{"compound": "product complex of the gas-phase ligand exchange Ru(CH3)Cp(CO)2 + BH3 → RuHCp(CO)2 + BH2CH3", "system": "singlet state", "method": "ωB97M-V//ωB97X-D3(BJ)", "remark": "not checked against measurements", "enthalpy at 298 K with respect to the infinitely separated reactants [kJ mol⁻¹]": -110.5}
{"compound": "reactant complex of the gas-phase oxidative addition Ru(tmm)(CO)2 + CH4 → RuH(CH3)(tmm)(CO)2", "system": "singlet; tmm: trimethylenemethane", "method": "ωB97M-V//ωB97X-D3(BJ)", "remark": "not checked against measurements", "enthalpy at 298 K with respect to the infinitely separated reactants [kJ mol⁻¹]": -36.1}
{"compound": "gas-phase complex formed between Al(CH3)3 and cyclic OSiH2OSiH2OSiH2OSiH2 before they react to yield Al(OSiH2OSiH2OSiH2OSiH2CH3)(CH3)2", "system": "singlet; second reactant: a molecular model of a siloxane ring of four Si; surface modeled: silica", "method": "r2SCAN-D4//ωB97X-D3(BJ)", "remark": "not checked against measurements", "enthalpy at 298 K with respect to the infinitely separated reactants [kJ mol⁻¹]": -56.2}
{"compound": "the product complex of the gas-phase ligand exchange Zn(CH3)2 + AlCl3 → Zn(CH3)Cl + Al(CH3)Cl2", "system": "singlet", "method": "PBE0-D3(BJ)//ωB97X-D3(BJ)", "remark": "not checked against measurements", "enthalpy at 298 K with respect to the infinitely separated reactants [kJ mol⁻¹]": -131.4}